{"compound": "Si2CN4", "space_group": "Aea2", "system": "interstitial Cr, with the pure elements as reservoirs", "method": "rev-vdW-DF2 with HSE06 band edges", "remark": "a lower state may be missing; not checked against measurements", "E_form (EF at midgap) [eV]": 2.06, "q minimizing the formation energy E_f(q) at EF = Eg/2 above the VBM [e]": 0.00}
{"compound": "amorphous InGaZnO4 with 6.9 OH per nm²", "system": "surface O atom (bonded to Ga, and to Mo of the adsorbate; 0.6 Å below the adsorbate-free surface's top heavy atom) beside the adsorbed product of the step O-MoF5* + H2O → O-MoF4(OH)* + HF (earlier: MoF6 binds at O-H and loses F as HF), coverage 0.86 per nm²", "method": "PBEsol ΔSCF on r²SCAN+rVV10 geometries", "remark": "its lab check passed, but had no case like this; one small patch, and a learned potential made the glass; the surface is metastable, as it has a lower form; the product may have lower forms; less sure, as electrons probably drifted into a level that the hole pulls down", "O 1s binding energy (referenced to the vacuum level of the adsorbate-free surface, calibrated to one measured line) [eV]": 536.40, "O 1s BE shift from the substrate signal [eV]": 1.76}
{"compound": "bare Pt(111)", "system": "surface Pt atom (bonded to 9 Pt, and to Ta of the adsorbate; 0.1 Å above the adsorbate-free surface's top heavy atom; one of 2 alike) beside the adsorbed product of the step TaCl5 → TaCl4* + Cl*, coverage 0.94 per nm²", "method": "r²SCAN+rVV10", "remark": "the program warned about the relaxation's electronic state; the product may have lower forms", "Pt-Pt bond length (min) [angstrom]": 2.69, "longest Pt–Pt bond length [angstrom]": 2.85, "distance from surface Pt to the bonded Ta atom of the adsorbate [angstrom]": 2.59}
{"compound": "alpha-quartz SiO2", "space_group": "P3221", "system": "Hf on Si's site next to N on O's site, in its lowest form at each charge", "method": "r2SCAN meta-GGA", "remark": "depends on the cell's size; its two charges lie on unlike sites or axes; not checked against measurements", "shift per unit pressure of the (+2/+1) defect level measured from the valence band edge, ET − EV [meV/GPa]": 70, "∂(E_CBM − ε(+2/+1))/∂P [meV/GPa]": 23}
{"compound": "aminated monoclinic HfO2(001), with 3.8 bridging NH2 and 3.8 bridging OH per nm², then modified (added HCl: 5.7 per nm²)", "system": "recoil ejection of NH4 from the surface, kick along the outward normal to the group NH4 as a whole, which has no covalent bonds to the surface and whose N lies 0.54 Å below the highest atom, 1.06 nm² cell at 0 K, one trajectory after a recoil of 1.122 eV, the departing fragment being the kicked atoms with any ligands that hung on them, less any that have broken away", "method": "r²SCAN molecular dynamics", "remark": "may be off, as the trajectory didn't conserve energy well", "vertical rise of the escaping fragment at 14.8 fs [angstrom]": 0.50, "vertical rise of the escaping fragment at 31.3 fs [angstrom]": 1.01, "vertical rise of the escaping fragment at 50.8 fs [angstrom]": 1.52, "vertical rise of the escaping fragment at 74.8 fs [angstrom]": 2.01, "vertical rise of the escaping fragment at 104.8 fs [angstrom]": 2.52, "vertical rise of the escaping fragment at 136.3 fs [angstrom]": 3.02}
{"compound": "alpha-Al2O3", "space_group": "R-3c", "system": "C on Al's site next to a vacancy of O, net spin 0 μB at charge +3 and 1 μB at charge +2, in a metastable form at charge +2", "method": "HSE06 hybrid DFT", "remark": "it has rearranged away from the named sites; one charge is never the lowest (negative U); an unsure charge correction; such values missed their lab check", "emission linewidth at 0 K for electron capture by the +3 charge state [eV]": 0.76, "emission FWHM at 0 K for hole capture in charge state +2 [eV]": 0.81}
{"compound": "adsorbate-free W(110) surface", "system": "ordered monolayer of the carboxylic acid C12H22O2 (R-COOH → RCOO* + ½ H2, R = undec-10-enyl), 3.54 molecules per nm², 1 per cell", "method": "r²SCAN+rVV10 on rev-vdW-DF2 geometries", "remark": "not checked against measurements", "work function of the surface without the monolayer [eV]": 5.02}
{"compound": "cubic Y2O3", "space_group": "#206", "system": "Co incorporated on the Y sublattice (Co_Y), on the Y site with 6 O neighbours at a mean 2.28 Å, net spin 4 μB at charge 0 and 3 μB at charge -1", "method": "DD-r²SCAN", "acceptor level (1−/0) above Ev [eV]": 2.68, "acceptor level (1−/0) below Ec [eV]": 4.14}
{"compound": "ferroelectric LiNbO3", "space_group": "#161", "system": "Se incorporated on the O sublattice (Se_O)", "method": "HSE06 hybrid DFT", "remark": "a less sure level; the host's gap is unsure", "transition level (2+/4+) above Ev [eV]": 2.49, "transition level (2+/4+) below Ec [eV]": 2.64, "transition level (0/2+) above Ev [eV]": 3.00, "transition level (0/2+) below Ec [eV]": 2.13}
{"compound": "zinc-blende GaAs", "space_group": "F-43m", "system": "S migration by the interstitial mechanism, path: the lowest for long-range travel, charge 0", "method": "GGA-PBEsol", "remark": "the same calculation in r2SCAN missed its lab check", "activation volume for migration (positive when the barrier increases with pressure) [Å3]": 3.6, "rate of change of the diffusion barrier with equibiaxial tensile strain in the (001) plane, lowest value over orientations [meV/%]": -39, "highest slope of migration energy vs. tensile biaxial strain in the (001) plane among hop orientations [meV/%]": 27, "min. dE_m/dε over orientations (uniaxial stress ∥ [110], tensile ε > 0) [meV/%]": -37, "maximum strain derivative of the migration barrier over orientations, uniaxial stress along [110] (tensile strain positive) [meV/%]": 64}
{"compound": "a-In–Ga–Zn–O with cation ratio In:Ga:Zn = 2:1:2", "system": "O atom (neighbours In at 2.09 Å (which has 4 O), In at 2.12 Å (5 O), Zn at 2.17 Å (4 O), In at 2.18 Å (5 O); 2.32 Å from the defect) at an O vacancy (charge +2; the missing O was bonded to 2 In, 1 Ga and 1 Zn; nearest metals Ga at 2.1 Å, Zn at 2.4 Å, In at 2.4 Å, In at 2.7 Å and Ga at 3.0 Å)", "method": "LAK ΔSCF on r²SCAN geometries", "remark": "not checked against measurements; a learned potential made the glass; includes a lasting rearrangement of the glass; without the cell's charged background, about 0.2 eV higher per unit of positive charge", "oxygen 1s core-level binding energy minus its mean value in the film without defects [eV]": 0.49}
{"compound": "the transition state of the gas-phase silylation Pt(CH3)2(cod) + Si2Cl6 → Pt(SiCl3)(CH3)(cod) + SiCl3CH3", "system": "singlet path, step 1 of 2; cod: 1,5-cyclooctadiene", "method": "ωB97X-D3(BJ)", "imag. freq. (abs. value) [cm-1]": 79, "Pt–Si distance for the extra bond between the two reactants [angstrom]": 3.09, "Mayer bond order of the additional Pt–Si bond between the two reactants": 0.15, "Hirshfeld charge of the first reactant fragment [e]": 0.38}